Calculated properties

Crystal	Case	Functional	Remark	C 1s core ionization energy (relative to the vacuum level of the surface with no adsorbate, calibrated using one experimental peak) [eV]
amorphous SiO2 with 4.1 Si-CH3 per nm²	C atom (in a molecule with no bond to the surface; bonded to H and 2 C; one of 5 alike) of intact adsorbed SiPh(OMe)3, coverage 0.69 per nm²	r2SCAN ΔSCF on r2SCAN+rVV10 geometries	its lab check passed, but had no case like this; one small patch, and a learned potential made the glass	289.11
amorphous Al2O3 with 7.2 OH per nm²	C atom (in C3H9Si; bonded to 3 H and Si; one of 3 alike) of the adsorbed product of the step O-H* + SiMe3(NMe2) → O-SiMe3* + HNMe2, coverage 0.90 per nm²	HSE06 ΔSCF on r2SCAN+rVV10 geometries	its lab check passed, but had no case like this; one small patch, and a learned potential made the glass; the surface is metastable, as it has a lower form; the product may have lower forms	288.69
Si3N4(0001) (β phase, NH2: 6.0 nm⁻², NH: 6.0 nm⁻²)	C atom (in C5H13O2Si; bonded to 3 H and C) of the adsorbed product of the step N-H* + Si(nPr)(OMe)3 → N-Si(nPr)(OMe)2* + MeOH, coverage 0.67 × 10¹⁴ cm⁻²	PBEsol ΔSCF on r2SCAN+rVV10 geometries	its lab check passed, but had no case like this; the product may have lower forms	289.40
hydroxylated monoclinic HfO2(-111), with 2.3 terminal OH and 2.3 bridging OH per nm²	C atom (in C9H24HfN3O3; bonded to 2 H, N and C; one of 2 alike) of the adsorbed product of the step O-Hf(NEtMe)3* + O3 → O-Hf(NEtMe)2(NMeCHMe-OOOH)* (earlier: Hf(NEtMe)4 binds at O-H and loses NEtMe as HNEtMe), coverage 0.76 per nm²	PBEsol ΔSCF on r2SCAN+rVV10 geometries	its lab check passed, but had no case like this; the product may have lower forms	290.75